DFT results

We ran BEEF-vdW on CoGaGe in Pnma and found that its average volume per atom is 15.3 Å³/atom.